TlSe-type thallium indium ditelluride(100), 12.6 Å film
functional: r2SCAN meta-GGA
surface energy: 0.18 J/m²